SiBr4 [I-42m, No. 121] | HSE06+D3 | calculated direct gap E_g,dir: 5.748 eV
K3RbBr4 [Cmmm, No. 65] | r2SCAN | volume: 37 Å³/atom
Ga4Bi3Sb [P-43m] | WC | electronic density of states near the Fermi level (within about 0.4 eV): 0.093 states/eV per atom
PdSi2 [Fm-3m], on the lattice of NiSi2 | GAM | calculated bandgap energy: 0.0 eV
CaZnPH [R-3m, No. 166] | rev-vdW-DF2 | Debye temperature Θ_D from the average sound velocity: 475.4 K
ScAgSn [P63mc, No. 186] | PBEsol (remark: doubtful) | bulk resistivity at room temperature: 28 μΩ·cm
NbPt2 [P6/mmm, No. 191], at p = 12 GPa | r2SCAN | lattice parameter along the a axis: 4.457 angstrom | lattice constant c: 2.686 angstrom | volumetric mass density: 17.36 g/cm³ | average nearest-neighbor distance: 2.611 angstrom | average nearest-neighbor distance at the 11-coordinate Pt site: 2.773 angstrom
InAl3Bi4 [P3m1, No. 156] | PBEsol | volumetric mass density: 6.408 g/cm³ | average nearest-neighbor distance: 2.772 angstrom | lattice parameter along the a axis: 4.544 angstrom | lattice constant c: 14.95 angstrom | average nearest-neighbor distance at the 4-coordinate Bi site: 2.791 angstrom
KAg3ZrSe4 [P-43m, No. 215] | PBEsol (remark: without LO-TO splitting) | maximum zone-center phonon frequency (no LO-TO splitting): 288 cm-1
Ca5B3O9F [Cm, No. 8], at p = 6 GPa | DD-RSH-CAM | calculated direct gap E_g,dir: 8.756 eV
Bi2STeBr2 [P3m1, No. 156] | optPBE-vdW | volume: 34 Å³/atom
AlSnS2 [R-3m, No. 166] | HSE06 | calculated bandgap energy: 0.0 eV
LuInSe2 [R3m], +1% biaxial strain in the (0001) plane | HSE06 | lattice parameter along the a axis: 4.092 angstrom | lattice constant c: 23.44 angstrom | volumetric mass density: 6.562 g/cm³ | average nearest-neighbor distance: 2.944 angstrom | d_min(In–first shell): 3.276 angstrom | distance from In to its farthest first-shell neighbor: 3.374 angstrom
TiSi2-type RuAl2, (001) in-plane biaxial strain of -3% | r2SCAN (remark: without LO-TO splitting) | maximum zone-center phonon frequency (no LO-TO splitting): 491 cm-1
2H-TaS2 [P63/mmc, No. 194], -1.5% strain applied along the [11-20] axis | HSE06+D3(BJ) | calculated bandgap energy: 0.0 eV
ZnCN2 [R-3m, No. 166] | r2SCAN+rVV10 | shear modulus (VRH average): 31.20 GPa | VRH Young's modulus: 86.63 GPa | largest normal-mode wavenumber at the simulation cell's Brillouin-zone center: 2076 cm-1 | Voigt-Reuss-Hill Poisson ratio ν_VRH: 0.388
Rb2PdF5 [P4/mmm] | HSE12s | electronic density of states near the Fermi level (within about 0.2 eV): 0.055 states/eV per atom
B4N2PAs [P3m1, No. 156] | rSCAN | volume: 9 Å³/atom
SnGe3S4 [Pm, No. 6], (001) in-plane biaxial strain of -1.2% | r2SCAN+rVV10 | distance from Sn to its farthest first-shell neighbor: 2.655 angstrom | strain along the (001) plane normal: 0.697 %
CsRbH4As2 [Pm, No. 6] | optPBE-vdW | ΔH_f: -0.3 eV per atom
Ge5S2Se3 [R-3m, No. 166] | PBEsol | elastic tensor component C44: 72.34 GPa | Voigt-Reuss-Hill Poisson ratio ν_VRH: 0.204 | polycrystalline P-wave velocity: 5.015 km s⁻¹ | v_t (polycrystal): 3.058 km s⁻¹ | Debye temperature Θ_D from the average sound velocity: 367.6 K
Hf6W3Pd2Au [Cmmm] | PBEsol | volume: 18 Å³/atom
LaBiFeAlO6 [R3, No. 146] | PBEsol+DMFT (remark: not the ground state) | highest long-lived on-site d-electron moment in the paramagnetic (PM) phase: 4.699 μ_B | highest instantaneous on-site magnetic moment of the d electrons: 4.726 μ_B
K2ThCu2S4 [C2/m] | N12 | lowest optical-branch frequency at the BZ center (negative for an imaginary mode): 65.49 cm-1
TaRu2Al [Fm-3m, No. 225], lattice parameters set to TaCo2Al values | WC | electronic density of states near the Fermi level (within about 0.2 eV): 0.057 states/eV per atom
BeTe [Fm-3m, No. 225] | PBEsol | volume: 19 Å³/atom
W2Ti [Cmmm, No. 65] | r2SCAN | λ: 0.668 | electron mean free path λ (300 K): 4.385 nm
SrInAlTe2Se2 [Pnc2] | r2SCAN+D3(BJ)-ATM | mean high-frequency relative permittivity: 6.437 | directionally averaged long-wavelength refractive index: 2.537
NbNiAs [P-62m] | r2SCAN | electronic density of states near the Fermi level (within about 0.2 eV): 0.575 states/eV per atom
MgHg3S4 [I-42m, No. 121] | mBJ | m_e*: 0.20 m_0
MgZn2STeSe [C2, No. 5] | HISS (remark: doubtful: it includes the strain energy of another functional's geometry) | excess enthalpy over a mechanical mixture of Imm2 MgZn2SSe2 and Imm2 MgZn2STe2: 8.685 meV per atom
Li2ScBiTe4 [P2/m, No. 10], lattice parameters set to Li2YBiTe4 values | PBEsol | lowest optical-branch frequency at the BZ center (negative for an imaginary mode): 31.21 cm-1